Computed values

fcc ruthenium was studied in AM05, where its mean density of states in a window of roughly ±0.2 eV centred on E_F equals 1.039 states/eV per atom, its Fermi-surface average of v_F equals 6.962 10⁵ m/s, its shear modulus (VRH average) equals 204.1 GPa, its Young's modulus (Voigt–Reuss–Hill average) equals 511.9 GPa, its c11 equals 522.8 GPa and its c12 equals 259.2 GPa. In experiments on Ru (cph, P63/mmc), the Young's modulus is 417 GPa. In experiments on Ru (hexagonal, P63/mmc), the shear modulus is 170 GPa (293 K).